[HSE] Bi3O5 (space group P-1), As_Bi (site 1 of 4), 1/12 substitution: computed maximum gap around the Fermi energy = 2.446 eV, computed HOMO-LUMO energy gap ΔE_HL = 2.446 eV
[PET-OMat-S (machine-learned potential)] Sc4As2SeS (space group P2/m), Br substituting for S, 1 in 4: ΔE_sub = 1.54 eV
[r²SCAN] TiMn7In (space group Imm2) (remark: doubtful: it includes the strain energy of another functional's geometry): mixing energy relative to Ti8In and Mn8In in the I4/mmm structure = -259.7 meV atom⁻¹
[r²SCAN] AuSn2 (0 0 1) surface (space group C2/c), slab thickness = 4.3 Å: surface formation energy = 0.54 J m⁻²